Crystal & Symmetry & System & Method & Remark & ΔE$_{sub}$ [eV] \\
\hline
WMoS2Te2 & P-6m2 & P substituting for Te, 1 in 8 & r2SCAN+rVV10 & doubtful: it includes the strain energy of another functional's geometry & 0.2 \\